Simulation summary

Task: estimate the r²SCAN result for NbMo2Al in P42/mmc.
Answer: density 8.17 g/cm³, energy above competing phases 13 meV/atom, cohesive energy 5.58 eV/atom and states at Fermi level 0.53 per eV per atom

Task: estimate the r2SCAN+rVV10 result for rhombohedral Au2Se in R-3m, No. 166.
Answer: density 10.32 g/cm³, energy above competing phases 166 meV/atom and cohesive energy 3.34 eV/atom

Q: What does PBEsol give for hexagonal AlGaCa in P-6m2, No. 187?
A: The density is 3.55 g/cm³ and the states at Fermi level is 0.43 per eV per atom.

Task: estimate the r²SCAN result for LaY2PdAg2 in P4/mmm.
Answer: density 7.34 g/cm³, energy above competing phases 20 meV/atom, cohesive energy 4.15 eV/atom and states at Fermi level 0.74 per eV per atom

Task: estimate the r²SCAN result for ZnMoTeO6 in P21212.
Answer: density 5.37 g/cm³, energy above competing phases 4 meV/atom and cohesive energy 4.61 eV/atom
As measured, it has a density of 5.412 g/cm³ (orthorhombic, from X-ray cell).

Task: estimate the r2SCAN+rVV10 result for monoclinic SbS2 in C2/m, No. 12.
Answer: density 4.42 g/cm³, energy above competing phases 27 meV/atom and cohesive energy 3.22 eV/atom

Q: What does r²SCAN give for orthorhombic NiCoSiP in Pmc2_1, No. 26?
A: The density is 6.35 g/cm³, the energy above competing phases is 40 meV/atom, the cohesive energy is 4.83 eV/atom and the states at Fermi level is 0.31 per eV per atom.

Q: What does r²SCAN give for NaBa2MnH6 in Fm-3m?
A: The density is 4.19 g/cm³, the energy above competing phases is 58 meV/atom, the cohesive energy is 2.65 eV/atom and the states at Fermi level is 0.26 per eV per atom.